DFT results

SbScSe2Te (Cm) was studied in rVV10, where its bulk modulus equals 34 GPa. AuIn8Ni3 (Pm-3m) was studied in r2SCAN, where its volume equals 21 Å³/atom. AlCo4Ta (F-43m) was studied in LDA (remark: doubtful: it includes the strain energy of another functional's geometry), where its energy of formation equals -0.3 eV/atom. Within r2SCAN, O4Sc2Sr (Fd-3m) is found to have a lowest optical phonon at the zone centre (negative if imaginary) of 151.3 cm⁻¹, a mean lattice thermal conductivity at 300 K of 7.694 W/(m K) and a mean lattice thermal conductivity at 300 K with a single isotope of each element of 7.707 W/(m K). InB4NP4 (R3m) (on the lattice of InB4NAs4) was studied in HSE06, where its computed band gap equals 1.3 eV. AuNb7 (P4/mmm) (at 8 GPa) was studied in optB88-vdW, where its density of states within about 0.2 eV of the Fermi level equals 0.888 states/eV per atom. Within r²SCAN+rVV10, Cs2PbClBr5 (I4mm) is found to have an energy of formation of -1.6 eV/atom. Within TPSS, AlInN3Sc (P3m1) is found to have an energy of formation of -0.9 eV/atom.